| Crystal | Symmetry | System | Method | Remark | Result | measured |
|---|---|---|---|---|---|---|
| BaN6 | No. 11 | on the r2SCAN+D4 structure | DFT-r2SCAN | of the electrons alone, at long wavelengths | refractive index (RI) 1.72; birefringence δ 0.313 | - |
| pyrite-type PtSb2 | No. 205 | - | r2SCANh | - | theoretical E_gap 0.27 eV | band gap 0.1 eV (pyrite, indirect, optical absorption) |